In5GaNP4As in R3 by PET-OMAD-S (machine-learned potential) => speed of sound (shear waves, polycrystal) 2.507 km/s, Debye temperature (elastic) 293.4 K
AsP in P3m1, two-dimensional crystal, number of layers: 1 by v2-sregTM (remark: doubtful) => EA 4.22 eV
MgHfPtPd in F-43m, (110) surface, 4.6 Å slab by HISS => workfunction 3.90 eV
MgAcReO<sub>6</sub> in P312, (11-20) surface, 5.2 Å slab by TASK => ionisation energy 6.25 eV
D022 MoNi3 in I4/mmm, (100) surface, 5.3 Å film by HISS (remark: doubtful: it includes the strain energy of another functional's geometry) => surface energy σ 2.92 J/m^2
HfSeTe in C2/m, two-dimensional crystal, 2-layer-thick film by r2SCAN+D3(BJ) => energy of cleavage 0.35 J/m^2
KCuH<sub>2</sub> in C2/m, (110) surface, 16.6 Å slab by PBEsol => ionisation energy 3.13 eV
SrBi<sub>2</sub>S<sub>4</sub> in Cmcm, arsenic-for-sulfur substitution (next to 4 Bi), sublattice concentration 1/16 by r2SCAN (remark: doubtful: the cell's symmetry or starting geometry may have kept it from a lower structure) => lattice parameter a 4.060 Å, cell length b 13.38 Å, length of lattice vector c 13.74 Å, average distance from the dopant site to its 4 nearest neighbors 2.917 Å, change in cell volume per atom 1.135 %
B2 HfRu, (110) surface, 9.1 Å slab by PBEsol => surface energy σ 2.56 J/m^2
ZrSn2Se6, neutral Se-on-Sn antisite in a sheet, 36-atom cell, from the pure elements by PET-OMat-S (machine-learned potential) => formation energy 1.51 eV
CaLa<sub>2</sub>ThN<sub>4</sub> in I4/mmm by PET-OMat-S (machine-learned potential) => enthalpy of formation -1.42 eV atom⁻¹
Ni<sub>6</sub>TiSi<sub>4</sub> in P-6m2 by LAK => electronic DOS in a window of about ±0.4 eV centered on the Fermi energy 0.502 states/eV per atom